Task: estimate the PBE0-D3(BJ)//ωB97X-D3(BJ) result for dissociative electron attachment to gas-phase BO(OH) producing BO⁻ and OH (remark: not checked against measurements).
Answer: reaction threshold energy from thermochemistry at 0 K 3.64 eV

Q: What does r2SCAN-D4//ωB97X-D3(BJ) give for the gas-phase dissociative electron attachment e⁻ + SrF2 → SrF⁻ + F (remark: not checked against measurements)?
A: The reaction threshold energy from thermochemistry at 0 K is 5.11 eV.

Task: estimate the CCSD(T)//ωB97X-D3(BJ) result for the gas-phase ion-pair formation e⁻ + AlMe(vinyl) → Al(vinyl)⁺ + CH3⁻ + e⁻ (remark: not checked against measurements).
Answer: reaction threshold energy from thermochemistry at 0 K 9.67 eV

Q: What does r2SCAN-D4//ωB97X-D3(BJ) give for the gas-phase dissociative ionization e⁻ + (SiMeCl2)2 → CH3SiCl2SiCl2⁺ + CH3 + 2 e⁻ (parent molecule: 1,1,2,2-tetrachloro-1,2-dimethyldisilane) (remark: not checked against measurements)?
A: The reaction threshold energy from thermochemistry at 0 K is 10.86 eV.

Task: estimate the ωB97M-V//ωB97X-D3(BJ) result for the gas-phase dissociative electron attachment e⁻ + SnMe2I → SnMe2 + I⁻ (remark: not checked against measurements).
Answer: reaction threshold energy from thermochemistry at 0 K -1.17 eV

Task: estimate the PBE0-D3(BJ)//ωB97X-D3(BJ) result for the gas-phase dissociative electron attachment e⁻ + SiMe4 → SiMe3 + CH3⁻ (remark: not checked against measurements).
Answer: reaction threshold energy from thermochemistry at 0 K 3.86 eV

Task: estimate the ωB97M-V//ωB97X-D3(BJ) result for dissociative electron attachment to gas-phase CClBr2I yielding CClBrI⁻ + Br (remark: not checked against measurements).
Answer: reaction threshold energy from thermochemistry at 0 K -0.05 eV

Q: What does B2GP-PLYP-D3(BJ)//ωB97X-D3(BJ) give for the gas-phase dissociative electron attachment e⁻ + HfCpMe2 → HfMe2 + Cp⁻ (remark: not checked against measurements; the spin-orbit correction may lower a closed shell slightly too much)?
A: The reaction threshold energy from thermochemistry at 0 K is 2.74 eV.

Q: What does r2SCAN-D4//ωB97X-D3(BJ) give for dissociative electron attachment to gas-phase MoF2(OH) yielding MoF(OH)⁻ + F (remark: not checked against measurements; a ground state's spin is unsure)?
A: The reaction threshold energy from thermochemistry at 0 K is 4.64 eV.

Q: What does CCSD(T)//ωB97X-D3(BJ) give for S⁻ formation via the gas-phase ion-pair process BaS + e → S⁻ + Ba⁺ + e (remark: not checked against measurements)?
A: The reaction threshold energy from thermochemistry at 0 K is 7.39 eV.

Q: What does PBE0-D3(BJ)//ωB97X-D3(BJ) give for the gas-phase DEA reaction RuO2F + e⁻ → RuO2 + F⁻ (remark: not checked against measurements)?
A: The reaction threshold energy from thermochemistry at 0 K is 0.84 eV.

Q: What does r2SCAN-D4//ωB97X-D3(BJ) give for the gas-phase dissociative ionization e⁻ + CoCp(CO)(N2) → CoCp(CO)⁺ + N2 + 2 e⁻ (remark: not checked against measurements; a ground state's spin is unsure)?
A: The reaction threshold energy from thermochemistry at 0 K is 8.34 eV.